Computed values

formula, symmetry, system, method, γ_surf [J/m²]
N, P4₂/mnm, (100) facet, r2SCAN+rVV10, 0.05
MnFeGa, P4/nmm, (102) surface, r²SCAN, 1.66
Ce-Ga compound CeGa₂, P6/mmm, (112̄0) facet, r²SCAN, 1.29
Hg₃BeTe₄ (mercury beryllium telluride), P4̄3m, (331) facet, r²SCAN, 0.26
Hf-Ni compound Hf₂Ni, I4/mcm, "(001) facet, nonmagnetic calculation", r²SCAN, 2.18
Zr₃Al₃C (zirconium aluminum carbide), Fd3̄m, (110) facet, r²SCAN, 1.85
Fe₅Ga₂Si (iron gallium silicide), C2/m, (010) facet, r²SCAN, 1.66
HfTaRe, Imma, (100) surface, r²SCAN, 3.11